r2SCAN+D3(BJ)-ATM gives Rb3ClIBr in Imm2 a V/N of 42 Å³ per atom.
r2SCAN meta-GGA predicts that ordered Mg0.5Zn0.5Zr3O in Fm-3m, no. 225 has a V/N of 18 Å³ per atom.
PET-MAD-S 1.6 (machine-learned potential) predicts that La4S2TeSeH4 in C2/m, no. 12 (+0.8% biaxial strain in the (001) plane) has a V/N of 20 Å³ per atom.
optB88-vdW predicts that Pt5Cd in P4/mmm has a V/N of 16 Å³ per atom.